Computed values

Calculations on GeBi2Se2Te2 (#160) with PET-MAD-S 1.6 (machine-learned potential) yield an elastic stiffness constant C44 of 17.39 GPa.